DFT results

| crystal | symmetry | method | result |
|---|---|---|---|
| PbAuF3 | Pnma | r²SCAN | magnetization M 0.00 μ_B/atom |
| Fe2Cr3O8 | P6_3mc | r2SCAN+U | density 4.87 g/cm³; formation energy with respect to competing phases 16 meV/atom |